Calculated properties

Nb₆RuIn (space group Pm3̄)
functional: r2SCAN
superconducting Tc (mu* = 0.10): 5.5 K
superconducting Tc (mu* = 0.16): 2.5 K

RhPS₄ (space group P1̄), absolute temperature 300 K
functional: r2SCAN+rVV10
intragrain lattice thermal conductivity along a for a grain size of 100 nm: 14 W m-1 K-1
lattice contribution to the thermal conductivity along b within one grain of size 100 nm: 0.92 W m-1 K-1
intragranular κ_lat along the c axis (grain size 100 nm): 1.2 W m-1 K-1

MnFeF5·2H2O (space group Imma)
functional: r2SCAN+U and HSE06
largest ωLO among the polar modes: 3679 cm⁻¹

Ag2ZnSiTe4 (space group I-42m)
functional: r2SCAN+rVV10
average phonon frequency of the Ag atoms: 84 cm⁻¹
average phonon frequency of the Zn atoms: 125 cm⁻¹
average phonon frequency of the Si atoms: 306 cm⁻¹
average phonon frequency of the Te atoms: 111 cm⁻¹

disodium tetrafluoroberyllate (Na₂BeF₄) (space group P2₁/c)
functional: r2SCAN
largest ωLO among the polar modes: 948 cm⁻¹

NaBaPdH₃ (space group P6₃/mmc), hole transport
functional: r2SCAN + SOC
Seebeck coefficient S at T = 900 K and doping concentration 1e+18 cm⁻³: 712 uV/K
Seebeck coefficient S at T = 900 K and doping concentration 1e+19 cm⁻³: 514 uV/K
Seebeck coefficient S at T = 900 K and doping concentration 1e+20 cm⁻³: 317 uV/K
Seebeck coefficient S at T = 900 K and doping concentration 1e+21 cm⁻³: 131 uV/K

Ag₂HgSiO₄ (space group Fmm2)
functional: r2SCAN
formation enthalpy: -1.22 eV atom⁻¹

InPSeS₃ (space group P1)
functional: r2SCAN+rVV10
remark: without LO-TO splitting
highest phonon wavenumber at q = 0 (without LO–TO splitting): 545 cm⁻¹